Simulation summary

Pd2Ge (I4/mmm, No. 139) by r²SCAN -> elastic constant (C11) 194 GPa, elastic constant (C12) 156 GPa, elastic constant (C13) 129 GPa, elastic constant (C33) 174 GPa, elastic constant (C44) 46.4 GPa, elastic constant (C66) 78.6 GPa
PuCu2RbBr6 (R-3, No. 148) by r²SCAN+rVV10 -> sizes of spin moments (with spin-orbit coupling, Pu) 4.67 μB